- HfZr3S7Se (P3m1), neutral Zr vacancy (site 1 of 3), 36-atom cell: optB88-vdW theoretical widest gap near the Fermi level 0.532 eV, theoretical gap between filled and empty levels 0.532 eV
- MgMoN2 (P6_3/mmc, no. 194), substitutional chromium impurity at the magnesium site, 1 out of 8: DD-r2SCANH (remark: doubtful: the run may have ended in a false, metastable or unconverged electronic or spin state) theoretical widest gap near the Fermi level 0.367 eV
- HfSiO4 (I41/amd), Al substituting for Si, 16.7% Al: HSE06 theoretical widest gap near the Fermi level 6.506 eV, theoretical gap between filled and empty levels 0.414 eV, net spin moment of the cell 0.998 μB, largest spin moment on one atom 0.178 μB; vs lab value: undoped HfSiO4 (amorphous): band gap = 6.0 eV
- Sn3PtS6Se2 (P3m1, no. 156), neutral platinum on the sulfur site (site 2 of 6), calculated in a cell of 36 atoms: r²SCAN theoretical widest gap near the Fermi level 0.989 eV, theoretical gap between filled and empty levels 0.989 eV
- Mg2Zn2S3Se (R3m): r²SCAN theoretical widest gap near the Fermi level 2.534 eV, theoretical gap between filled and empty levels 2.534 eV
- Cu2ZnGeTe4 (I-42m, no. 121), substitutional niobium impurity at the germanium site, 1 out of 5: HISS (remark: doubtful) theoretical widest gap near the Fermi level 1.254 eV, theoretical gap between filled and empty levels 1.254 eV
- α-BeO, substitutional ruthenium impurity at the beryllium site, doped with 25% ruthenium: HSE06 (remark: doubtful) theoretical widest gap near the Fermi level 1.415 eV; vs lab value: undoped BeO (P63mc): band gap = 10.6 eV
- Pb4S3Se (P-1, no. 2), substitutional bromine impurity at the selenium site, 1 out of 4: HSE06 theoretical widest gap near the Fermi level 0.791 eV, theoretical gap between filled and empty levels 0.000 eV
- TiSnS3Se (P3m1, no. 156), neutral interstitial oxygen atom, calculated in a cell of 36 atoms: PBE0 theoretical widest gap near the Fermi level 1.514 eV, theoretical gap between filled and empty levels 1.514 eV
- Mg3CdSn2O8 (C2/m, no. 12), substitutional silicon impurity at the tin site, 1 out of 4: HISS theoretical widest gap near the Fermi level 4.136 eV, theoretical gap between filled and empty levels 4.136 eV
- Sr2ZnS3 (Pnma, no. 62): DD-r2SCANH theoretical widest gap near the Fermi level 4.061 eV, theoretical gap between filled and empty levels 4.061 eV
- In4Se3S (P63mc), As substituting for S, 1 in 6: DD-r2SCANH theoretical widest gap near the Fermi level 0.619 eV, largest spin moment on one atom 0.227 μB
- KCd2F5 (Immm, no. 71), substitutional bromine impurity at the fluorine site (3-fold site), 1 out of 20: r2SCAN+D4 theoretical widest gap near the Fermi level 3.441 eV, theoretical gap between filled and empty levels 3.441 eV
- Al6AsSb5 (Cm, no. 8), neutral arsenic on the aluminum site (site 5 of 6), calculated in a cell of 48 atoms: MN15 theoretical widest gap near the Fermi level 2.420 eV, theoretical gap between filled and empty levels 2.420 eV
- thortveitite-type In2Ge2O7 (C2/m), Li substituting for Ge, 1 in 6: PBEsol (remark: doubtful) theoretical widest gap near the Fermi level 1.007 eV; vs lab value: undoped In2Ge2O7 (C2/m): band gap = 4.43 eV
- 2H-YCuO2 (P6_3/mmc, no. 194), substitutional cadmium impurity at the copper site, 1 out of 8: HSE06 theoretical widest gap near the Fermi level 1.812 eV, theoretical gap between filled and empty levels 0.647 eV, net spin moment of the cell 1 μB, largest spin moment on one atom 0.206 μB; vs lab value: undoped YCuO2 (phase not stated): optical gap = 3.5 eV